Computed values

crystal; symmetry; system; method; result
Sc4AgZnGa2; R-3m; neutral Sc-on-Ga antisite, 32-atom cell; DFT-LDA; density of states within about 0.4 eV of the Fermi energy 1.001 states/eV per atom
SrLaIr₂Ga₂; P3̄m1; Pt atom occupying an Ir lattice site (Pt_Ir), substituted fraction x = 1/8; SCAN+rVV10; density of states within about 0.4 eV of the Fermi energy 0.550 states/eV per atom
IrRhNi₂; I4̄m2; Au atom occupying an Ir lattice site (Au_Ir), substituted fraction x = 1/9; DFT (PBEsol); density of states within about 0.4 eV of the Fermi energy 1.391 states/eV per atom
γ-MoC; -; Ni atom occupying a Mo lattice site (Ni_Mo), substituted fraction x = 1/18; rMS-RPBEl; density of states within about 0.4 eV of the Fermi energy 0.297 states/eV per atom
Ti₃Mo₂Si₃C₈; P3m1; -; DFT-LDA; density of states within about 0.4 eV of the Fermi energy 0.354 states/eV per atom
V₃Ag₂SbS₆; P6̄2m; neutral antisite Sb on the Ag sublattice (Sb_Ag), cell size N_atoms = 36; hybrid DFT (HSE06); density of states within about 0.4 eV of the Fermi energy 0.310 states/eV per atom
PdSi₂P₃; Imm2; -; optB88-vdW; density of states within about 0.4 eV of the Fermi energy 0.151 states/eV per atom
In₃NAsSb; Cm; neutral In monovacancy (V_In) (site 2 of 3), cell size N_atoms = 36; DFT (PBEsol); density of states within about 0.4 eV of the Fermi energy 0.170 states/eV per atom
ζ-Fe2N-type CV₂; -; -; HSEsol; density of states within about 0.4 eV of the Fermi energy 0.366 states/eV per atom
Y₄P₃Se; I4/mmm; Hf atom occupying an Y lattice site (Hf_Y) (next to 5 P and 1 Se), substituted fraction x = 1/16; r2SCAN-L; density of states within about 0.4 eV of the Fermi energy 0.257 states/eV per atom
PtCoO2; R-3m; Be substituting for Pt, 1 in 7; hybrid DFT (HSE06); density of states within about 0.4 eV of the Fermi energy 0.081 states/eV per atom
Ni₂CuAl₃; P2₁/m; neutral antisite Al on the Ni sublattice (Al_Ni) (site 1 of 2), cell size N_atoms = 24; vdW-DF2; density of states within about 0.4 eV of the Fermi energy 0.247 states/eV per atom
MgAu5As; P4/mmm; Zn substituting for Au (10-fold site), 1 in 20; DFT (r2SCAN); density of states within about 0.4 eV of the Fermi energy 0.338 states/eV per atom
LaPt5Sb; P-1; neutral La vacancy (20-fold site), 42-atom cell; DFT (r2SCAN); density of states within about 0.4 eV of the Fermi energy 0.595 states/eV per atom
Nb₄AlC₂; Cmcm; Ga atom occupying an Al lattice site (Ga_Al), substituted fraction x = 1/4; HSE03; density of states within about 0.4 eV of the Fermi energy 0.360 states/eV per atom
Ta₃MoAsP₃; Amm2; vanadium atom occupying a Mo lattice site, 25% V doping; hybrid DFT (HSE06); density of states within about 0.4 eV of the Fermi energy 0.253 states/eV per atom
Ta₄Cr₉; R3̄m; neutral Ta monovacancy (V_Ta) (16-fold site), cell size N_atoms = 52; DFT (r2SCAN); density of states within about 0.4 eV of the Fermi energy 0.830 states/eV per atom
Si2C; Cm; -; DFT-LDA; density of states within about 0.4 eV of the Fermi energy 0.114 states/eV per atom
Zr₄AuGaN₂; P6̄m2; -; DFT (r2SCAN); density of states within about 0.4 eV of the Fermi energy 0.449 states/eV per atom
Ti3Co2Au3; P-62m; -; optB88-vdW; density of states within about 0.4 eV of the Fermi energy 0.742 states/eV per atom
ZrTaNb2; P4/mmm; W substituting for Nb, 5% W; mBEEF; density of states within about 0.4 eV of the Fermi energy 1.439 states/eV per atom
Au₇Bi; Fm3̄m; neutral H interstitial (Hᵢ), cell size N_atoms = 32; r2SCAN+rVV10; density of states within about 0.4 eV of the Fermi energy 0.297 states/eV per atom
L12 TiPt₃; Pm3̄m; Gd atom occupying a Ti lattice site (Gd_Ti), substituted fraction x = 1/8; LDA+U; "density of states within about 0.4 eV of the Fermi energy 0.564 states/eV per atom; spin polarization ratio near the Fermi energy 0.24 %; total spin moment per cell 7.014 μ_B; highest spin moment of any atom 6.889 μ_B"
TiNb₂TaC₄; P4/mmm; W atom occupying a Ti lattice site (W_Ti), 12.5% W doping; DFT (PBEsol); density of states within about 0.4 eV of the Fermi energy 0.336 states/eV per atom
Sr₂PdZn₅; P2₁/m; Ga atom occupying a Zn lattice site (Ga_Zn) (3-fold site), substituted fraction x = 1/20; hybrid DFT (HSE06); density of states within about 0.4 eV of the Fermi energy 0.404 states/eV per atom
Sc₃Hf₅N₈; R3̄m; neutral Sc monovacancy (V_Sc), cell size N_atoms = 32; HISS; density of states within about 0.4 eV of the Fermi energy 0.160 states/eV per atom
Y₂SbTe; R3̄m; -; LAK; density of states within about 0.4 eV of the Fermi energy 0.385 states/eV per atom
Sr2Mg6Zn3; P-62m; -; hybrid DFT (HSE06); density of states within about 0.4 eV of the Fermi energy 0.505 states/eV per atom
Ca₂Rh₄Sn₃Sb; P4̄m2; neutral Rh monovacancy (V_Rh) (site 3 of 3), cell size N_atoms = 30; DFT (r2SCAN); density of states within about 0.4 eV of the Fermi energy 0.478 states/eV per atom
Ti₂GaC MAX phase; -; Ag atom occupying a Ti lattice site (Ag_Ti), substituted fraction x = 1/16; hybrid DFT (HSE06); density of states within about 0.4 eV of the Fermi energy 0.361 states/eV per atom
La₃Pd; Cmcm; neutral antisite Pd on the La sublattice (Pd_La) (15-fold site), cell size N_atoms = 24; r2SCAN+SOC; density of states within about 0.4 eV of the Fermi energy 1.251 states/eV per atom
Mg₄Zn₃; P6₃/m; -; vdW-DF-cx; density of states within about 0.4 eV of the Fermi energy 0.316 states/eV per atom